1. Fe-Co-Pd-Ni compound FeCoPdNi (Pmmm, orthorhombic), [100] axis strained by -3%, remaining dimensions unchanged: PBEsol mean distance to the nearest neighbour 2.488 Å, shortest distance from Fe to its first shell of neighbours 2.488 Å, longest distance from Fe to its first shell of neighbours 2.572 Å